{"compound": "a regular Ge-Ge bond with added F near the interface of nitrided GeO2 on Ge(001)", "system": "1.1 Å into the Ge from interface 2", "method": "r2SCAN meta-GGA", "remark": "one site in one model; one charge is only metastable; the same calculation in HSE06 missed its lab check", "thermodynamic transition level ε(+1/0) relative to the Ge valence band maximum [eV]": 0.52}